We ran r2SCAN + spin-orbit coupling on perovskite CaZrS3 (Pnma) and found that its undoped Seebeck coefficient with scattering by density of states (900 K) is 322 μV/K.

When NbS2Br2 (P-1) is calculated with r2SCAN + spin-orbit coupling, the undoped Seebeck coefficient with scattering by density of states (900 K) is -728 μV/K.

We ran r2SCAN + spin-orbit coupling on BaAgAuSe2 (Cmme) (remark: The undoped crystal's own electrons and holes change the coefficient by 10 μV/K or more up to 10¹⁸ per cm³ at 900 K, and the second set's often at heavier doping and lower temperature too. Those values hang on the gap, and on giving electrons and holes the same relaxation time. r2SCAN usually makes a gap too narrow. HSE06 gives these bands a gap of 1.26 eV) and found that its undoped Seebeck coefficient with scattering by density of states (600 K) is 436 μV/K and its undoped Seebeck coefficient with scattering by density of states (900 K) is 310 μV/K.

We ran r2SCAN + spin-orbit coupling on SrCdGe (Pnma) (remark: The undoped crystal's own electrons and holes change the coefficient by 10 μV/K or more up to 10²⁰ per cm³ at 300 K, up to 10²⁰ at 600 K and up to 10²¹ at 900 K, and the second set's often at heavier doping and lower temperature too. Those values, of which some even have their sign reversed, hang on the overlap, and on giving electrons and holes the same relaxation time. r2SCAN can close a real gap. HSE06 gives these bands no gap) and found that its undoped Seebeck coefficient with scattering by density of states (300 K) is 21 μV/K, its undoped Seebeck coefficient with scattering by density of states (600 K) is 24 μV/K and its undoped Seebeck coefficient with scattering by density of states (900 K) is 20 μV/K.

When Bi2AsS2 (C2/m) is calculated with HSE06 + spin-orbit coupling, the undoped Seebeck coefficient with scattering by density of states (300 K) is 129 μV/K, the undoped Seebeck coefficient with scattering by density of states (600 K) is 79 μV/K and the undoped Seebeck coefficient with scattering by density of states (900 K) is 50 μV/K.

When NdCdGa (P-62m) is calculated with HSE06, the undoped Seebeck coefficient with scattering by density of states (300 K) is 1 μV/K, the undoped Seebeck coefficient with scattering by density of states (600 K) is -2 μV/K and the undoped Seebeck coefficient with scattering by density of states (900 K) is -4 μV/K.

When Ge3AsP2 (C2/m) is calculated with HSE06 + spin-orbit coupling, the undoped Seebeck coefficient with scattering by density of states (600 K) is 220 μV/K and the undoped Seebeck coefficient with scattering by density of states (900 K) is 296 μV/K.

When AsSeS (P21) is calculated with HSE06 + spin-orbit coupling, the undoped Seebeck coefficient with scattering by density of states (900 K) is 247 μV/K.